DFT results

Formula, Space group, System, Functional, Remark, Result
rhombohedral Bi2RuFeO6, "R3, rhombohedral", -, GGA-PBEsol, "doubtful: the average over energy may be far from the value at the Fermi level itself, and can even change the other way", density of electronic states g(E) within roughly 0.2 eV on either side of the Fermi level 0.675 states/eV per atom; electron spin polarization in an energy window around E_F 21.79 %
hcp Ru, "P63/mmc, hexagonal", P = 2 GPa, GGA-PBE, -, density of electronic states g(E) within roughly 0.2 eV on either side of the Fermi level 0.802 states/eV per atom; avg. Fermi velocity v_F 6.761 10⁵ m/s
NbSe2, -, 2D sheet, SCAN, -, density of electronic states g(E) within roughly 0.2 eV on either side of the Fermi level 0.912 states/eV per atom
Al4C2Si, R3m, -, GGA-PBE, -, density of electronic states g(E) within roughly 0.2 eV on either side of the Fermi level 0.425 states/eV per atom